We ran ωB97X-D3(BJ) on gaseous Mg(thd)2 (name: bis(2,2,6,6-tetramethyl-3,5-heptanedionato)magnesium) and found that its Mg–O distance (center to ligand) is 1.942 Å, its smallest ∠(O–Mg–O) is 92 deg and its largest angle subtended at Mg by two O atoms is 119 deg.
We ran ωB97X-D3(BJ) on gaseous Mg(OMe)⁻ (singlet, anion of: methoxomagnesium) and found that its magnesium–oxygen distance is 1.862 Å.
We ran ωB97X-D3(BJ) on gaseous MgO⁻ (doublet, anion of: magnesium monoxide) and found that its magnesium–oxygen distance is 1.788 Å.